According to r²SCAN, an O atom (neighbours Ga at 1.87 Å (which has 4 O), Zn at 2.04 Å (3 O), Zn at 2.06 Å (4 O), In at 2.18 Å (6 O); 2.69 Å from the defect) at interstitial H (charge -1; as H on metal; nearest metals Zn at 1.6 Å, Zn at 2.0 Å, In at 2.7 Å, Ga at 2.8 Å and Zn at 3.1 Å) in a-InGaZnO₄ model prepared by cooling at 270 K/ps (remark: not checked against measurements; a learned potential made the glass; usually not the lowest form at this charge; includes a lasting rearrangement of the glass; without the cell's charged background, about 0.2 eV higher per unit of positive charge; with the core hole its sign may differ) has an initial-state contribution to the O 1s binding energy shift from the average over O atoms in the defect-free film of -0.08 eV and a change in the atom's initial-state O 1s binding energy on introducing the defect of -0.27 eV.